PBEsol gives Hf3SiO8 (I-42m) an average electron effective mass of 1.34 m₀.
optB88-vdW predicts that ordered Rb0.5Li0.5TaO3 (Pmm2) has an average electron effective mass of 0.49 m₀.